DFT results

Hf$_2$ZrNbO$_8$ (hafnium zirconium niobium oxide) [No. 25] ([001] axis strained by +2.4%, remaining dimensions unchanged) was studied in PBEsol, where its mean nearest-neighbour distance equals 2.049 Å, its minimum first-shell distance around Zr equals 2.062 Å and its maximum first-shell Zr–neighbour separation r$_{max}$ equals 2.064 Å.
CoAgInSb [Pmn21] (on the lattice of CoAgAlSb) was studied in PBE, where its mean nearest-neighbour distance equals 2.617 Å and its mean bond length between the In site and its 6 nearest neighbours equals 2.693 Å.
Within PBE, the Fe-Co-Pd-Ni compound Fe$_2$CoPdNi$_4$ [No. 12] ([010] axis strained by +1.5%, remaining dimensions unchanged) is found to have a mean nearest-neighbour distance of 2.553 Å, a minimum first-shell distance around Pd of 2.553 Å and a maximum first-shell Pd–neighbour separation r$_{max}$ of 2.585 Å.
Within r2SCAN, Pb$_3$HfZr$_2$O$_9$ (lead hafnium zirconium oxide) [No. 65] (cell parameters taken from Pb$_3$HfTi$_2$O$_9$) is found to have a mean nearest-neighbour distance of 2.138 Å and a mean bond length between the Zr site and its 6 nearest neighbours of 2.011 Å.
Within PBEsol, the Mn-Pd compound MnPd$_2$ [No. 62] (+2% biaxial strain in (001), no Poisson relaxation) is found to have a mean nearest-neighbour distance of 2.660 Å, a minimum first-shell distance around Mn of 2.660 Å and a maximum first-shell Mn–neighbour separation r$_{max}$ of 2.919 Å.
A nanosheet of NbSSe was studied in PBEsol, where its mean nearest-neighbour distance equals 2.500 Å, its thickness between the outermost atoms equals 3.221 Å, its unit-cell parameter a equals 3.362 Å and its mean bond length between the Nb site and its 6 nearest neighbours equals 2.524 Å.
Al$_2$AsP [No. 160] (+1.5% biaxial strain in (11$\bar{2}$0), no Poisson relaxation) was studied in PBEsol, where its mean nearest-neighbour distance equals 2.421 Å, its minimum first-shell distance around P equals 2.398 Å and its maximum first-shell P–neighbour separation r$_{max}$ equals 2.428 Å.
Ba$_2$TiSnO$_6$ (barium titanium tin oxide) [No. 123] ([100] axis strained by +3%, remaining dimensions unchanged) was studied in PBEsol, where its mean nearest-neighbour distance equals 2.184 Å, its minimum first-shell distance around Ba equals 2.866 Å and its maximum first-shell Ba–neighbour separation r$_{max}$ equals 2.952 Å.
Within PBEsol, TiAl$_3$O$_6$ (titanium aluminum oxide) [No. 146] (+2.25% biaxial strain in (0001), no Poisson relaxation) is found to have a mean nearest-neighbour distance of 1.918 Å, a minimum first-shell distance around O of 1.892 Å and a maximum first-shell O–neighbour separation r$_{max}$ of 2.129 Å.
Within PBE, HfZrO$_4$ (HZO) [No. 7] ([010] axis strained by +2%, remaining dimensions unchanged) is found to have a mean nearest-neighbour distance of 2.090 Å, a minimum first-shell distance around Zr of 2.051 Å and a maximum first-shell Zr–neighbour separation r$_{max}$ of 2.331 Å.
the Mg-Pb-Sn compound MgPbSn [No. 69] (cell parameters taken from AgPbSn) was studied in r2SCAN, where its mean nearest-neighbour distance equals 3.020 Å and its mean bond length between the Mg site and its 10 nearest neighbours equals 3.046 Å.
Within PBE, Hf$_3$MoN$_2$ (hafnium molybdenum nitride) [No. 38] ([001] axis strained by +3.6%, remaining dimensions unchanged) is found to have a mean nearest-neighbour distance of 2.195 Å, a minimum first-shell distance around Hf of 2.201 Å and a maximum first-shell Hf–neighbour separation r$_{max}$ of 2.261 Å.